Calculated properties

Formula; System; Functional; Remark; Solute-induced increase in specific grain boundary resistance [fΩ m²]; AR [fΩ m²]; Mean electron reflectivity [%]; Landauer conductance per unit cross-sectional area [×10¹⁵ S/m²]
Ti at the Σ3 (112) symmetric tilt boundary with a [1-10] tilt axis in fcc iridium; taking the place of iridium atoms, 5.52 solute atoms per square nanometre; r²SCAN + Landauer transport; "this method missed its lab check on pure metals' clean boundaries; the solute hardly binds there; the solute's site lies off the boundary plane; may not be converged"; 0.37; 0.945; 65.4; 0.6917